{"formula": "NbV5Ni4Si2", "sg": "Imma", "xc": "r²SCAN", "calculated density [g/cm3]": 6.93, "energy above the convex hull of competing phases [meV atom⁻¹]": 73, "E_coh [eV per atom]": 5.19, "total density of states (TDOS) at EF [per eV per atom]": 0.74}
{"formula": "Li10Ni9Ta4O24", "sg": "P1", "xc": "r²SCAN", "calculated density [g/cm3]": 6.54, "energy above the convex hull of competing phases [meV atom⁻¹]": 31, "E_coh [eV per atom]": 5.47}
{"formula": "KBa12Sr3Ir8Ta8O48", "sg": "F-43m", "xc": "r²SCAN", "calculated density [g/cm3]": 8.99, "energy above the convex hull of competing phases [meV atom⁻¹]": 21, "E_coh [eV per atom]": 6.23, "total density of states (TDOS) at EF [per eV per atom]": 0.23}
{"formula": "Ca5Y2O7", "sg": "I4/mmm", "xc": "r²SCAN", "calculated density [g/cm3]": 4.23, "E_coh [eV per atom]": 5.91, "total density of states (TDOS) at EF [per eV per atom]": 0.089}
{"formula": "NbMo2Ga2B4", "sg": "Immm", "xc": "r²SCAN", "calculated density [g/cm3]": 7.99, "energy above the convex hull of competing phases [meV atom⁻¹]": 21, "E_coh [eV per atom]": 5.83, "total density of states (TDOS) at EF [per eV per atom]": 0.23}
{"formula": "Ca2MgTaO5F", "sg": "Pc", "xc": "r²SCAN", "calculated density [g/cm3]": 5.32, "energy above the convex hull of competing phases [meV atom⁻¹]": 30, "E_coh [eV per atom]": 6.25}
{"formula": "trizirconium tetranitride", "sg": "R3m", "experimental value": "Zr3N4 (phase not stated): density 5.9 g/cm³", "xc": "PBEsol", "calculated density [g/cm3]": 6.11, "energy above the convex hull of competing phases [meV atom⁻¹]": 84}
{"formula": "ScGa3O6", "sg": "Cm", "xc": "r²SCAN", "calculated density [g/cm3]": 5.20, "energy above the convex hull of competing phases [meV atom⁻¹]": 17, "E_coh [eV per atom]": 5.44}